Compound & Case & Theory & Remark & Shortest distance from the molecule's O to the surface's Cu [Å] & Height of the precursor's Ru above the undisturbed layer's top heavy atom [Å] & Net Bader charge of the adsorbed molecule [e] \\
\hline
clean Cu(111) surface & tricarbonyl(trimethylenemethane)ruthenium adsorbed on a full inhibitor layer of methanesulfonic acid (bound by MeSO3H → CH3SO3* + ½ H2; 5.4 per nm²), less one molecule per cell,, slab cell with a surface area of 1.48 nm² & r²SCAN+rVV10 & the reference layer relaxed to a lower form & 3.04 & 1.6 & 0.00 \\